DFT results

Na12Sr4Cd4GeTe12 in I23; DFT (r2SCAN); compression modulus: 24 GPa
Be2Ge3O8 in C2/m, #12; DFT (r2SCAN); compression modulus: 222 GPa